Calculated properties

Formula, Case, Theory, Remark, "log₁₀ of the uptake selectivity ratio, TiN(100) over SiO₂, at 150 °C"
bare TiN(100) versus amorphous SiO2 with 4.1 OH per nm², "initial uptake of TiCl4 after the inhibitor acetic acid (100 Pa; a layer with a one-molecule gap in each cell wherever it stays), precursor at 10 Pa", transition-state theory on r²SCAN+rVV10 (no better than guessing on published processes), "this method missed its lab check on sticking probabilities; first steps on ideal surfaces, not a film's selectivity; one patch of a glass that a learned potential made; the slab has a lower form; this approach missed its lab check on selectivity; uptake on TiN(100) is rough", 4.6